Computed values

Q: What does r2SCAN give for silver incorporated on the nickel sublattice in CuAu-type NiPt (dopant: Ag, 12.5%)?
A: The density of states within about 0.4 eV of the Fermi level is 0.952 states/eV per atom, the spin polarisation near the Fermi level is -58.21 %, the net spin moment of the cell is 9.429 μB and the largest spin moment on one atom is 1.019 μB.

Task: estimate the PBEsol result for a Heusler DyAg2In(110) slab (4.9 Å slab).
Answer: spin polarisation near the Fermi level -77.93 % and largest spin moment on one atom 4.507 μB